Q: What does DFT (PBE) give for CsScPBr (R3m)?
A: The formation energy from the elements is -1.24 eV atom⁻¹.

Task: estimate the PBE0 result for orthorhombic Ta2VNbO10 (Amm2) (at a pressure of 5 GPa).
Answer: calculated band-gap energy 4.09 eV